The (001) surface of SrS3 (space group P-421m) (ending in 2 S over S, from the bulk band edges) was studied in DFT-HSE06, where its electron affinity equals 4.1 eV.